Task: estimate the r2SCAN on HSE06 geometries result for interstitial Ir in monoclinic HfO2 (P21/c) (charge 0, spin 1/2, about C1 symmetry, nucleus: Hf with 7 O at 2.11 to 2.25 Å and 1 Ir at 2.51 Å, 2.51 Å from the atom with the most spin) (remark: this charge is never the stable one).
Answer: ∫(ρ↑ − ρ↓) dV over the atom's Voronoi cell -0.010 electrons

Task: estimate the r2SCAN on HSE06 geometries result for B on C's site next to P on Si's site in 3C-SiC (F-43m) (3C polytype, charge +1, spin 1/2, about Cs symmetry, nucleus: P with 3 C at 1.83 Å and 1 B at 1.86 Å, part of the defect, 1.86 Å from the atom with the most spin) (remark: probably depends on the cell's size).
Answer: ∫(ρ↑ − ρ↓) dV over the atom's Voronoi cell 0.003 electrons

Task: estimate the hybrid DFT (HSE06) result for Bi on Si's site next to Zn on Si's site in diamond cubic Si (Fd-3m) (charge 0, spin 1/2, about Cs symmetry, nucleus: Si with 4 Si at 2.35 to 2.36 Å, 3.76 Å from the atom with the most spin) (remark: probably depends on the cell's size).
Answer: ∫(ρ↑ − ρ↓) dV over the atom's Voronoi cell 0.033 electrons, local s-channel spin population (PAW-sphere projection) 0.002 electrons, l = 1 component of the spin population in the atom's PAW sphere 0.014 electrons and d-orbital spin population in the atom's PAW sphere 0.001 electrons

Q: What does hybrid DFT (HSE06) give for Mg substituting for Zr neighboring Ti substituting for Zr in monoclinic zirconia (charge -1, spin 1/2, about C1 symmetry, nucleus: Ti with 7 O at 1.78 to 2.51 Å, part of the defect, 4.22 Å from the atom with the most spin) (remark: this charge is never the stable one)?
A: The ∫(ρ↑ − ρ↓) dV over the atom's Voronoi cell is 0.000 electrons.